First-principles data

Ba₃Pd₂Ga₂ [Immm] by r²SCAN -> R(450 nm) 50 %, R(550 nm) 54 %, R(633 nm) 56 %, R(650 nm) 56 %
Zn₇Ga₅ [C2/m] by r²SCAN -> R(450 nm) 88 %, R(550 nm) 86 %, R(633 nm) 84 %, R(650 nm) 83 %
Mg2Au8Sb [C2/m] by r²SCAN -> R(450 nm) 67 %, R(550 nm) 73 %, R(633 nm) 74 %, R(650 nm) 75 %
Y₂PCl₂ [P3̄m1] by r2SCAN+rVV10 -> R(450 nm) 28 %, R(550 nm) 21 %, R(633 nm) 11 %, R(650 nm) 10 %
Sc₂Mg₃Ag₄ [P3̄m1] by r²SCAN -> R(450 nm) 42 %, R(550 nm) 50 %, R(633 nm) 61 %, R(650 nm) 62 %
In₂Sn₅ [Immm] by r²SCAN -> R(450 nm) 85 %, R(550 nm) 85 %, R(633 nm) 84 %, R(650 nm) 84 %
VCoNiGa [I4̄m2] by r²SCAN -> R(450 nm) 50 %, R(550 nm) 56 %, R(633 nm) 56 %, R(650 nm) 55 %
BaSr₂Zn₂Ga₂ [R3̄m] by r2SCAN+rVV10 -> R(450 nm) 32 %, R(550 nm) 59 %, R(633 nm) 64 %, R(650 nm) 65 %
Pd₂Pt₇GaSb₂ [Cmmm] by r²SCAN -> R(450 nm) 61 %, R(550 nm) 61 %, R(633 nm) 63 %, R(650 nm) 63 %
W₂FeB₂ [Immm] by r²SCAN -> R(450 nm) 50 %, R(550 nm) 57 %, R(633 nm) 58 %, R(650 nm) 59 %
L10 CoNi [P4/mmm] by r²SCAN -> R(450 nm) 63 %, R(550 nm) 63 %, R(633 nm) 64 %, R(650 nm) 65 %
Ge₅Te₆ [C2/m] by r2SCAN+rVV10 -> R(450 nm) 67 %, R(550 nm) 66 %, R(633 nm) 66 %, R(650 nm) 66 %